DFT results

DD-r2SCAN predicts that Co at the Hf position in monoclinic ordered Hf$_{0.5}$Zr$_{0.5}$O$_{2}$ [Pc, #7] (net spin 4 μB at charge +1 and 5 μB at charge 0, in a metastable form at charge +1) (remark: the same atoms are lower as another defect; may be a broken-symmetry spin state; the host also self-traps holes; such values missed their lab check) has an optical ionization energy (vertical) for hole detrapping from charge +1 of 2.07 eV.

HSE06 gives N at the O position in m-HfO$_{2}$ (on the O site with 3 Hf neighbours at a mean 2.08 Å, net spin 1 μB at charge +6 and 0 μB at charge +5, in a metastable form at charge +5) (remark: it has rearranged away from the named sites; an unsure charge correction; the host also self-traps holes; such energies were too low in their lab check) an optical ionization energy (vertical) for hole detrapping from charge +6 of 2.28 eV.